[r2SCAN+rVV10] monoclinic P21/c-phase HfO2 containing Ce on 12.5% of the cation sites, with the dopants filling one cation plane and then the adjacent one, normal to the polar phase's c axis, stress-free, Hf28Ce4O64 cell (remark: not checked against measurements): VRH bulk modulus = 164 GPa, shear modulus G (VRH) = 91 GPa